CoSi2 (space group Fm-3m), substitutional Ti (Ti_Co) in the off-centre configuration / r2SCAN + defect scattering theory (remark: not checked against measurements) / residual resistivity per atomic percent in the dilute limit: 17.7 μΩ cm per at.%
InGaZnO4 (amorphous), O atom (bonded to 1 In and 2 Ga at 1.81 to 2.15 Å), undefected host, quenched structure no. 4 / HSE06 on r2SCAN geometries (remark: such values missed their lab check; a learned potential made the glass) / ¹⁷O quadrupole coupling constant (C_Q): 5.46 MHz
initially clean amorphous HfO2 with 0.8 O atoms per nm² each replaced by 2 Cl, reaction O(surface) + Cl2(g) → 2 Cl(surface) + 1/2 O2(g), lateral cell area of 1.20 nm² / RPBE//r2SCAN+rVV10 (remark: not checked against measurements; one patch of a glass that a learned potential made) / coverage-averaged reaction energy, 0 → this coverage: -1.29 eV
surface reaction CH3N(CH)CH2_ads → CH3N(CH)CH_ads + H_ads on single-crystal Ni(111) / harmonic transition-state theory on RPBE//rev-vdW-DF2 / log10 k_fwd (s⁻¹) at 200 °C: 8.9 / log10 k_fwd (s⁻¹) at 300 °C: 9.8 / log10 k_fwd (s⁻¹) at 400 °C: 10.4 / 300 °C reverse rate constant per site at unit coverages, log10(k/s⁻¹): 7.5
gaseous MoCl3(NEt2), name: trichloro(diethylamido)molybdenum / ωB97M-V//ωB97X-D3(BJ) / molybdenum 4d content of the orbital containing the added electron in the relaxed negative ion: 70 % / chlorine 3p content of the orbital containing the added electron in the relaxed negative ion: 25 % / proportion of the additional electron's orbital in the relaxed negative ion not described by the free atoms' occupied shells: 4 % / r_rms of the extra electron's orbital in the relaxed anion: 1.7 Å
Al-doped HfO2/SiO2 gate stack on Si(001), O atom (bonded to 1 Al at 1.81 Å and 2 Hf at 1.99 to 2.16 Å; 0.8 Å into the amorphous HfO2 from the SiO2/HfO2 interface nearest the channel's lower face) in a stack / DFT-HSE06 (remark: one small model of the interface) / IAO atomic charge of oxygen in the electronic ground state: -0.79 e
crystalline InGaZnO4 (R3m) at a substitutional Hf doping level of 1.4×10²¹/cm³ (In-site fraction 11.1%), host crystal with unmixed Ga and Zn layers at its undoped r2SCAN lattice constants, regularly spaced neutral dopants on sites with mirror symmetry only, without spin-orbit effects / LAK on r2SCAN geometries (remark: not checked against measurements; another form is close in energy, and other methods may prefer it) / Fermi level referenced to the CBM in the charged, jellium-compensated undoped cell with as many conduction electrons: 1.312 eV
amorphous SiO2 surface with OH at an areal density of 4.1 nm⁻², C atom (in a molecule with no bond to the surface; bonded to 3 H and N; one of 8 alike) of intact adsorbed Sn(NMe2)4, coverage 0.69 × 10¹⁴ cm⁻² / PBEsol ΔSCF on r2SCAN+rVV10 geometries (remark: not checked against measurements; one small patch, and a learned potential made the glass; the surface is metastable, as it has a lower form; at best metastable, as a reacted form is lower) / shift in C 1s binding energy from that of C bonded to 3 H and N in tetrakis(dimethylamido)tin(IV) vapour: 0.55 eV
clean c-TaN(100) with a distorted structure, O atom (bonded to 2 Ta of the surface; one of 2 alike) of reacted O3 (split into 3 × O (on Ta)), coverage 0.65 × 10¹⁴ cm⁻² / r2SCAN+rVV10 (remark: the thin slab distorts; the surface is metastable, as it has a lower form; other products may be lower) / minimum adsorbate–substrate bond length d(O–Ta): 1.92 Å / max. O-Ta bond length (adsorbate-substrate): 1.98 Å / height above the topmost non-hydrogen atom of the adsorbate-free surface: 1.4 Å
adsorbate-free α-Al2O3(0001), reaction Al(OCH3)2* + CH3OH(g) → Al(OCH3)3* + H* (on O) at a top Al atom (originally bonded to 3 O), lateral cell area of 1.37 nm² / RPBE//r2SCAN+rVV10 (remark: not checked against measurements) / reaction energy of the ligand's uptake: -1.64 eV
t-phase HfO2 (P42/nmc) with 12.5% Gd (cation-site basis) and 3.12% compensating O vacancies (O-site basis), film constrained in plane to the (001) net of the polar phase, biaxially strained by 0%, own lowest-energy orientation, alloy modeled by one Hf28Gd4O62 SQS / DFT (LDA) (remark: the same calculation in r2SCAN+rVV10 missed its lab check; the tetragonal cell is distorted, and is tetragonal only on average) / average clamped static dielectric constant: 26.6 / static permittivity normal to the film at fixed strain, with its fourfold axis in the film's plane: 29.8 / lowest principal static κ at fixed strain: 22.0 / intermediate principal value of the clamped static dielectric tensor: 27.2 / highest principal component of the static clamped-strain permittivity: 30.5
dissociation of adsorbed CH3CH(CH3)NCHCNCH(CH3)CH3 into CH3CH(CH3)NCHCNC(CH3)CH3* and H* on Si-terminated NiSi2(111) / optB88-vdW//rev-vdW-DF2 (remark: not checked against measurements) / reaction energy with each species adsorbed separately: 0.33 eV
amorphous In-Ga-Zn oxide (In:Ga:Zn = 2:1:1), O atom (bonded to 1 In and 2 Ga at 1.80 to 2.20 Å), defect-free, quenched sample 5 / HSE06 on r2SCAN geometries (remark: such values missed their lab check; a learned potential made the glass) / ¹⁷O quadrupole coupling constant (C_Q): 5.30 MHz
clean (110) surface of molybdenum, O atom (bonded to C, and to 3 Mo of the surface) of intact adsorbed tBuCOOH, coverage 0.89 × 10¹⁴ cm⁻² / RPBE ΔSCF on r2SCAN+rVV10 geometries (remark: its lab check passed, but had no case like this) / O 1s binding energy (referenced to the Fermi level, calibrated to one measured line): 531.81 eV
Mg/Zr co-doped rocksalt GaN with 12.5% Mg and 12.5% Zr on the cation sites, fully relaxed, single Ga36Mg6Zr6N48 SQS / DFT (LDA) (remark: the same calculation in r2SCAN+rVV10 missed its lab check) / energy above the wurtzite phase: 469.8 meV per formula unit
surface reaction AlCl(ads) → Al(ads) + Cl(ads) on Rh(211) / rev-vdW-DF2 (remark: this method missed its lab check) / activation barrier relative to the adsorbed reactant: 0.40 eV / ETS − E(gas-phase reactant): -3.64 eV
wurtzite AlN containing 4.17 at.% boron relative to total cations, (0001) film, in-plane biaxial strain -1%, a single quasi-random Al46B2N48 configuration / DFT-r2SCAN (remark: not checked against measurements) / a lattice parameter: 3.055 Å / cell parameter c: 4.973 Å
bare ruthenium(0001), tetrakis(ethylmethylamido)hafnium adsorbed on a full inhibitor layer of aniline (bound by aniline → C6H6N* + ½ H2; 1.9 per nm²), lateral cell area: 1.57 nm² / r2SCAN+rVV10 (remark: not checked against measurements) / molecular adsorption energy, E(surface + molecule) − E(surface) − E(molecule): -1.20 eV
La substituting for Ti in a TiN(001)/monoclinic HfO2(010)/TiN(001) stack, d = 1.0 Å from the electrode's outermost plane, interface 1, 5 N + 1 O coordination, 9.4×10¹³ cm^-2 / DFT-HSE06 (remark: one site in one model; includes a wider rearrangement of the stack; a hybrid's energy for a metal is a doubtful reference; not checked against measurements) / formation energy at the electrode Fermi level, referenced to dhcp La and hcp Ti: 0.81 eV
ordered Hf0.5Zr0.5O2 (space group Pc), Pt replacing Hf, total magnetic moment 1 μB for q = -1 and 0 μB for q = -2, metastable configuration at q = -2 / DD-r2SCAN (remark: the host also self-traps holes; such values missed their lab check) / vertical emission energy for radiative hole capture at charge state -2: 2.05 eV / vertical optical transition energy for hole ionization at q = -1: 5.00 eV
oxidative attack of Br2 on the In–N bond of the In(OH)2(H2O)–NH2 cluster model of InN in water, 1 M etchant, +3 explicit H2O, multi-step oxidation / r2SCAN-D4/SMD//B3LYP-D4 (remark: this method missed its lab check; no saddle was found, so a constrained structure stands in for it; in ωB97M-V/SMD it lies below a neighboring minimum, so is no barrier from that side; includes the metal's uptake of water; the metal may hold too few waters) / free energy of the Br–Br cleavage transition state TS2 at 25 °C relative to the reactants at infinite separation: 1.7 kJ mol⁻¹
gaseous WO2I, name: iododioxotungsten / ωB97X-D3(BJ) / stockholder (Hirshfeld) charge on W: 0.69 e / Hirshfeld charge per O atom: -0.32 e / stockholder (Hirshfeld) charge on I: -0.05 e / Hirshfeld atomic spin population of tungsten: 0.97 / Hirshfeld spin population on each O atom: 0.01 / Hirshfeld atomic spin population of iodine: 0.01
non-crystalline In–Ga–Zn oxide with [In]:[Ga]:[Zn] = 5:1:6, O atom (bonded to 2 In and 2 Zn at 1.94 to 2.23 Å), undefected host, quenched structure no. 4 / LAK on r2SCAN geometries (remark: such values missed their lab check; a learned potential made the glass) / ¹⁷O quadrupole coupling constant (C_Q): 1.62 MHz
a shorted capacitor of wurtzite Al0.67Sc0.33N (0001) between Pt(111) electrodes, 8 cation planes thick, ordered alloy with zigzag chains of the rarer cation, fcc Pt strained to fit the film, abrupt single-domain model, with Mg in place of all the outermost cations at its top interface, polarized away from the top interface / TASK on r2SCAN+rVV10 geometries (remark: the same calculation in HSE06 missed its lab check) / EC − EF at the interface that the polarisation points away from: 2.72 eV / electron Schottky barrier height with polarization pointing toward the interface: 2.62 eV / hole injection barrier at the electrode from which the polarization points away: 1.19 eV / hole barrier Φh at the interface with positive bound polarization charge: 1.29 eV
beta-Si3N4 (space group P63/m), Mg on Si's site next to a vacancy of N, charge -2, spin 1/2, on the N site with 3 Si at a mean 1.73 Å, about Cs symmetry, nucleus: Mg with 3 N at 1.99 to 2.00 Å, part of the defect, 2.72 Å from the atom with the most spin / DFT-HSE06 / ²⁵Mg nuclear quadrupole coupling constant: 3.16 MHz / asymmetry parameter of the electric-field-gradient (EFG) tensor: 0.76 / spin density integrated over the atom's Voronoi cell: 0.082 electrons / site-projected net spin of s character (PAW sphere): -0.001 electrons / integrated p spin density inside the atomic PAW sphere: 0.006 electrons / Nd↑ − Nd↓ in the atom's PAW sphere: 0.008 electrons
clean TiN(100), inhibitor layer of methanesulfonic acid (bound by MeSO3H → CH3SO3* + ½ H2), lateral cell area: 1.78 nm² / optB88-vdW//r2SCAN+rVV10 (remark: r2SCAN+rVV10 missed its lab check on layers' densities and losses) / areal density at saturation (limit: no sites left, or further molecules bound more than 2.0 eV less strongly than the first): 5.6 molecules per nm²
amorphous In-Zn oxide (In:Zn = 1:3), Zn atom (neighbours O at 2.00, 2.00, 2.02 and 2.06 Å; H at 1.84 Å; nearest metal Zn at 2.85 Å; 1.84 Å from the defect) at interstitial H (charge 0; as H on metal; nearest metals Zn at 1.7 Å, Zn at 1.8 Å, Zn at 2.8 Å, Zn at 2.9 Å and In at 2.9 Å) / LAK on r2SCAN geometries (remark: a learned potential made the glass; the structure isn't a minimum in HSE06; the isotropic part lacks core polarization; this form is never the stable one in HSE06) / ⁶⁷Zn Fermi contact coupling constant: -22.1 MHz / principal value of A(⁶⁷Zn) with the smallest magnitude: -9.6 MHz / zinc-67 principal hyperfine parameter A of intermediate magnitude: -25.4 MHz / largest-magnitude principal component of the zinc-67 hyperfine interaction: -31.3 MHz
the fourth transition state in the aqueous cleavage of the Si-N bond of SiF3-NHSi(OH)3 (a cluster model of silicon nitride) by HF with H3O⁺, 3 further explicit waters, etchant at 1 mol/L, its parts already together, associative path; at this point: Si-N breaks and H transfer / B3LYP-D4/C-PCM / distance between the central Si and the leaving N: 3.040 Å / imag. freq. (abs. value): 55 cm^-1
cuprite (Cu2O), defect pair of Cl replacing O and the O vacancy, q = -1 / DFT-r2SCAN (remark: such values missed their lab check) / O 1s EB(defective) − EB(pristine) in the initial-state picture for an atom 3.6 Å from the defect centre: -0.29 eV / O 1s EB(defective) − EB(pristine) in the initial-state picture for an atom 3.8 Å from the defect centre: -0.76 eV / O 1s EB(defective) − EB(pristine) in the initial-state picture for an atom 4.5 Å from the defect centre: -0.67 eV / O 1s EB(defective) − EB(pristine) in the initial-state picture for an atom 6.0 Å from the defect centre: -0.80 eV
OSG network (SiCOH) of composition Si32C16O48H32 whose bridging units are 25% CH2, one CH4 molecule, solute at rest in its lowest-energy site in one amorphous cell, centred 2.9 Å from the nearest atom of the solute-free host, minimum solute–host separation r(H–H) = 2.57 Å / r2SCAN+rVV10 (remark: the glass is a bond-switching model) / 7th highest harmonic vibrational wavenumber of the guest in the rigid glass: 1320 cm^-1 / 8th highest harmonic vibrational wavenumber of the guest in the rigid glass: 1310 cm^-1 / 9th highest harmonic vibrational wavenumber of the guest in the rigid glass: 1310 cm^-1 / 10th highest harmonic vibrational wavenumber of the guest in the rigid glass: 150 cm^-1
near-interface C dangling bond with three Si back-bonds at SiO2 on both polar faces of 4H-SiC, in model 2, 0.8 Å into the 4H-SiC from interface 2, the C face, (000-1), of 4H-SiC against SiO2, total charge 0, reaction: C• + H2 → C-H + H / LC-ωPBE (remark: one path at one site in one model; the same calculation in HSE06 missed its lab check) / forward reaction barrier: 0.99 eV / reverse reaction barrier: 0.93 eV / reaction energy ΔEr (EFS − EIS): 0.06 eV
reaction Ni(Cp)* → Ni* + (Cp)* on Ni/Si-terminated NiSi(111) / rev-vdW-DF2 / nickel-carbon distance in the activated complex (bond being broken): 2.95 Å / magnitude of the TS imaginary frequency with the slab atoms held fixed: 37 cm^-1 / total net Bader charge of the adsorbed species in the TS geometry: -0.99 e / zero-point energy correction to the forward activation energy: -0.04 eV